Calculated properties

At the PBEsol level, Ba2ZnSeO6 [Fm-3m] (+2.4% (001) biaxial strain) shows a lowest ω_opt(Γ) (< 0 if imaginary) of 69.83 cm-1.

According to r2SCAN, Al4AsSb3 [P3m1] (+1.5% uniaxial strain along [0001]) has a lowest ω_opt(Γ) (< 0 if imaginary) of 45.32 cm-1, an average lattice thermal conductivity at 300 K of 34.33 W/m·K, an in-plane (⊥ c) lattice thermal conductivity at 300 K of 37.46 W/m·K, a κph ∥ c at 300 K of 28.08 W/m·K and a κl,avg (300 K, no isotope scattering) of 35.37 W/m·K.

According to GFN1-xTB (tight binding), hexagonal-diamond germanium [P6_3/mmc] (+3% shear deformation between [0001] and [11-20]) has a lowest ω_opt(Γ) (< 0 if imaginary) of 48.62 cm-1.

At the r2SCAN level, Mn4CP [I422] (at the lattice parameters of Mn4BC) shows a lowest ω_opt(Γ) (< 0 if imaginary) of -52.94 cm-1.

At the r2SCAN level, α′-Ag3In [Pm-3m] (-0.5% [111] uniaxial strain) (remark: doubtful: the k-mesh, or the interpolation on it, may be too coarse) shows a lowest ω_opt(Γ) (< 0 if imaginary) of 89.17 cm-1.

At the MACE-MPA-0 (machine-learned potential) level, GdScO2 [R-3m] (at 12 GPa) shows a lowest ω_opt(Γ) (< 0 if imaginary) of 118.5 cm-1.

According to MACE-MPA-0 (machine-learned potential), Sr5MgO6 [C2/m] has a lowest ω_opt(Γ) (< 0 if imaginary) of -106.4 cm-1.

At the PBEsol level, AgPb2Br5 [C2/c] (at 2 GPa) shows a lowest ω_opt(Γ) (< 0 if imaginary) of 18.39 cm-1, an orientationally averaged electronic relative permittivity εr,∞ of 6.914 and an orientationally averaged refractive index in the long-wavelength limit of 2.630.

According to PBEsol, C15 NbCr2 (biaxially strained by +1.5% in the (001) plane, cell otherwise fixed) has a lowest ω_opt(Γ) (< 0 if imaginary) of 184.0 cm-1.

According to PBEsol, CaGa3 [Pm-3m] has a lowest ω_opt(Γ) (< 0 if imaginary) of 75.36 cm-1.

According to r2SCAN, MgSbSe2I [C2/m] has a lowest ω_opt(Γ) (< 0 if imaginary) of 37.80 cm-1, an orientationally averaged electronic relative permittivity εr,∞ of 7.756 and an orientationally averaged refractive index in the long-wavelength limit of 2.785.

According to rVV10, In2TeS4 [C2/m] (-0.75% biaxial strain in the (001) plane) has a lowest ω_opt(Γ) (< 0 if imaginary) of -33.59 cm-1.